DFT results

At the PBEsol level, Mo substituting for Ti in SrTiIr (P4/nmm) (1 in 8) shows a density of states within about 0.4 eV of the Fermi level of 0.909 states/eV per atom. At the r2SCAN level, LaYMg2Cd4 (P4/mmm, #123) shows a density of states within about 0.4 eV of the Fermi level of 0.351 states/eV per atom, a shear modulus (Hill average) of 27.02 GPa, a Young's modulus (Hill average) of 69.75 GPa, an elastic constant C11 of 99.80 GPa, an elastic constant C12 of 22.52 GPa and an elastic constant C13 of 44.58 GPa. At the PBEsol level, V3Ag2SbS6 (P31m, #157) shows a density of states within about 0.4 eV of the Fermi level of 0.499 states/eV per atom. At the PBEsol level, Ti2MoAl8Ni (P3m1) shows a density of states within about 0.4 eV of the Fermi level of 0.593 states/eV per atom. At the r2SCAN level, La2Pd3Ga4Sn (P-4m2) shows a density of states within about 0.4 eV of the Fermi level of 0.511 states/eV per atom. At the r2SCAN level, neutral Sn on the La site (6-fold site) in La5Ga2Sn (I4/mcm, #140) (32-atom cell) shows a density of states within about 0.4 eV of the Fermi level of 0.822 states/eV per atom. According to rMS-RPBEl, LaPtGa2Al4 (P4/mmm, #123) has a density of states within about 0.4 eV of the Fermi level of 0.215 states/eV per atom. According to HSE12s, Pd11SiIn4 (Immm, #71) (middle pair) has a density of states within about 0.4 eV of the Fermi level of 0.268 states/eV per atom. At the PBEsol level, Y4BiTe3 (Cmmm, #65) shows a density of states within about 0.4 eV of the Fermi level of 0.480 states/eV per atom. According to r2SCAN+SOC, Pd2CuSn (Pmmm) has a density of states within about 0.4 eV of the Fermi level of 0.439 states/eV per atom. At the HSEsol level, Zr substituting for Sc (14-fold site) in Sc4RuInGa2 (R-3m, #166) (1 in 16) shows a density of states within about 0.4 eV of the Fermi level of 0.310 states/eV per atom. According to HSE06, Ba3Fe2AlO9 (P-3m1, #164) has a density of states within about 0.4 eV of the Fermi level of 0.160 states/eV per atom, a spin polarisation near the Fermi level of 73.35 % and a largest spin moment on one atom of 3.490 μB.